HSE06 ΔSCF on r²SCAN geometries gives hafnium replacing aluminum (Hf(Al)) in rhombohedral perovskite LaAlO3 (charge +1, atom: Al with 6 O at 1.90 to 1.91 Å, 5.4 Å from the defect) (remark: such values missed their lab check, which had only other elements) a core-level Al 2p binding-energy shift (relative to the perfect crystal) of 0.09 eV.
r²SCAN ΔSCF on HSE06 geometries predicts that an Al atom (bonded to 4 O at 1.74 to 1.83 Å; 2.7 Å from the defect's centre; 2.7 Å into the amorphous Al2O3 from the interface) at an O vacancy with added 2 H (charge +4; 0.4 Å into the amorphous Al2O3 from the interface) in a stack of non-crystalline Al2O3 layer over a non-crystalline InGa3Zn2O8 underlayer (remark: atoms' shifts narrowly missed their lab check; one small model of the interface; includes a wider rearrangement of the stack; an unsure alignment; the passivant doesn't stay bonded at the defect; the frozen core made Al's shifts 12% off in test molecules) has a core-level Al 2p binding-energy shift (relative to the mean line inside the amorphous Al2O3 without the defect) of 1.39 eV.
r²SCAN ΔSCF gives strontium replacing lanthanum next to aluminum replacing lanthanum (Sr(La)–Al(La)) in hexagonal La2O3 (charge -1, atom: Al with 4 O at 1.79 to 1.81 Å, part of the defect) (remark: such values missed their lab check, which had only other elements) a core-level Al 2p binding-energy shift (relative to Al on La's site at charge 0) of -0.16 eV, an initial-state part of the Al 2p shift (relative to Al on La's site at charge 0) of -0.16 eV and a final-state (screening) part of the Al 2p shift (relative to Al on La's site at charge 0) of 0.00 eV.
PBEsol ΔSCF on HSE06 geometries gives an Al atom (bonded to 4 O at 1.70 to 1.79 Å; 2.1 Å from the defect's centre; 0.2 Å into the amorphous InGaZnO4 from the interface) at an O vacancy (charge +2; 0.2 Å into the amorphous InGaZnO4 from the interface) in a stack of amorphous Al2O3 on amorphous InGaZnO4 (remark: atoms' shifts narrowly missed their lab check; one small model of the interface; includes a wider rearrangement of the stack; the frozen core made Al's shifts 12% off in test molecules) a core-level Al 2p binding-energy shift (relative to the same atom without the defect) of 0.01 eV, an initial-state part of the Al 2p shift (relative to the same atom without the defect) of -0.06 eV and a final-state (screening) part of the Al 2p shift (relative to the same atom without the defect) of 0.07 eV.
r²SCAN ΔSCF predicts that copper replacing aluminum (Cu(Al)) in zinc-blende AlAs [No. 216] (charge -2, atom: Al with 4 As at 2.41 to 2.48 Å, 4.0 Å from the defect) (remark: such values missed their lab check, which had only other elements; one k-point can split like atoms by about 0.3 eV) has a core-level Al 2p binding-energy shift (relative to the perfect crystal) of -0.75 eV, an initial-state part of the Al 2p shift (relative to the perfect crystal) of -0.73 eV and a final-state (screening) part of the Al 2p shift (relative to the perfect crystal) of -0.02 eV.
PBEsol ΔSCF on r²SCAN geometries predicts that lutetium replacing hafnium next to aluminum replacing hafnium (Lu(Hf)–Al(Hf)) in monoclinic HfO2 [No. 14] (charge -2, atom: Al with 6 O at 1.86 to 2.11 Å, part of the defect) (remark: such values missed their lab check, which had only other elements) has a core-level Al 2p binding-energy shift (relative to Al on Hf's site at charge -1) of -0.35 eV.
PBEsol ΔSCF on r²SCAN geometries predicts that an Al atom (bonded to 1 C at 2.17 Å, 5 Ti at 2.90 to 3.06 Å and 1 Hf at 3.33 Å; bonded to the added C; in the electrode's outer plane) at C on O's site (0.4 Å outside the electrode's outer plane) in a stack of non-crystalline HfO2 confined between the (001) faces of two Ti3AlC electrodes (remark: atoms' shifts narrowly missed their lab check; one small model of the interface; includes a wider rearrangement of the stack; atoms move off their sites; the stack's own moments are left out; the frozen core made Al's shifts 12% off in test molecules) has a core-level Al 2p binding-energy shift (relative to the mean line inside the electrode without the defect) of 0.48 eV, an initial-state part of the Al 2p shift (relative to the mean line inside the electrode without the defect) of 0.57 eV and a final-state (screening) part of the Al 2p shift (relative to the mean line inside the electrode without the defect) of -0.09 eV.
r²SCAN ΔSCF gives a native nitrogen interstitial next to yttrium replacing aluminum (N(i)–Y(Al)) in 2H-AlN (charge -3, atom: Al with 5 N at 1.91 to 2.02 Å, 2.0 Å from the defect) (remark: such values missed their lab check, which had only other elements) a core-level Al 2p binding-energy shift (relative to the perfect crystal) of -1.74 eV, an initial-state part of the Al 2p shift (relative to the perfect crystal) of -1.61 eV and a final-state (screening) part of the Al 2p shift (relative to the perfect crystal) of -0.13 eV.
HSE06 ΔSCF gives an Al atom (bonded to 4 O at 1.80 to 1.87 Å; 1.9 Å from the defect's centre; 2.6 Å into the amorphous Al2O3 from the interface) at an O vacancy (charge 0; 1.0 Å into the amorphous Al2O3 from the interface) in a stack of a-Al2O3/β-Ga2O3(-201) (remark: atoms' shifts narrowly missed their lab check; one small model of the interface; the glass has partly ordered; the frozen core made Al's shifts 12% off in test molecules) a core-level Al 2p binding-energy shift (relative to the same atom without the defect) of -0.12 eV.
r²SCAN ΔSCF on HSE06 geometries predicts that an Al atom (bonded to 1 H at 1.68 Å and 4 O at 1.78 to 1.96 Å; bonded to the added H; 1.6 Å into the amorphous Al2O3 from the interface) at interstitial H (charge -1; 2.2 Å into the amorphous Al2O3 from the interface) in a stack of amorphous Al2O3 on amorphous SiO2 (remark: atoms' shifts narrowly missed their lab check; one small model of the interface; includes a wider rearrangement of the stack; the frozen core made Al's shifts 12% off in test molecules) has a core-level Al 2p binding-energy shift (relative to the mean line inside the amorphous Al2O3 without the defect) of -0.19 eV.